Simulation summary

| Compound | Space group | Theory | Bandwidth W of the frontier d manifold [eV] | Dominant hopping parameter t for the frontier d bands [eV] | Spread of the on-site energies of the frontier d orbitals [eV] |
|---|---|---|---|---|---|
| monoclinic AgSe₂O₅ | #15 | DFT (PBEsol) | 1.11 | 0.222 | 0.00 |
| rhombohedral molybdenum(III) fluoride | #167 | DFT (PBEsol) | 1.41 | 0.202 | 0.08 |